First-principles data

At the r2SCAN+rVV10 level, the band of the bend of OH bonded to Si (mixed with the Si-O stretch of OH bonded to Si; the 2nd highest in wavenumber of 3 such; one mode per cell) at the reacting site before the step Sn-O-H* + HfCl4 → Sn-O-HfCl3* + HCl (earlier: SnCl4 binds at O-H and loses Cl as HCl, then H2O replaces the grafted group's Cl with OH, releasing HCl (three times)) on hydroxylated (101) face of α-cristobalite SiO<sub>2</sub> with 4.9 OH nm⁻² present as single silanols (1.6 nm² per periodic cell) shows a contribution of the assigned motion to the band of 62 %.

At the r2SCAN+rVV10 level, the band of the bend of OH bonded to two Al (mixed with the rock of CH3 bonded to Si; the lower in wavenumber of 2 such; 3 modes per cell) at the reacting site before the step O-SiMe3* + ZnEt2 → O-ZnEt* + SiMe3Et (earlier: SiMe3(NMe2) binds at O-H and loses NMe2 as HNMe2) on α-Al<sub>2</sub>O<sub>3</sub>(0001) (hydroxylated, bridging OH: 15.3 nm⁻²) (1.4 nm² per periodic cell) shows a contribution of the assigned motion to the band of 53 %.